DFT results

| formula | symmetry | case | method | remark | result |
|---|---|---|---|---|---|
| CsNa2Bi | Pmmn | at 3 GPa | PET-OMAD-S (machine-learned potential) | doubtful: the result may have an error that comes from the set-up or the analysis | lowest q = 0 optical phonon frequency ν_opt (minus sign if imaginary) 40.30 1/cm |
| WMoRh2 | Pmm2 | - | r2SCAN | - | ρ 13.86 g/cm^3; avg. NN distance r_NN 2.702 Å; unit cell dimension a 2.738 Å; unit-cell parameter b 4.415 Å; lattice parameter c 4.813 Å; mean Rh-site bond distance (CN = 11) 2.738 Å |
| Ge₂N₂O | Imm2 | (001) biaxial strain, ε = +1.6% | r2SCAN | - | unit cell dimension a 3.119 Å; unit-cell parameter b 9.378 Å; lattice parameter c 4.809 Å; ρ 4.468 g/cm^3; avg. NN distance r_NN 1.796 Å; d_min(Ge–first shell) 1.766 Å |
| ordered Al₂Se₁.₅S₁.₅ | Cm | - | r²SCAN+D4 | - | calculated band-gap energy 1.92 eV |
| Ag₂SnSTe₂ | Cmc2₁ | - | PBEsol | - | cell volume per atom 29.1 Å³/atom |
| Sc2HfVO | P4/mmm | - | LAK | not the ground state | net magnetic moment μ 0.29 μB/atom |
| Ag₂HgGeS₂Te₂ | C2 | - | mTASK | - | calculated minimum vertical band gap 0.692 eV |
| LaAg₃Al | Cm | - | r²SCAN+SOC | doubtful: it relaxed to a cell whose proportions differ from the given one's by over 8% | ΔH_f -0.25 eV/atom |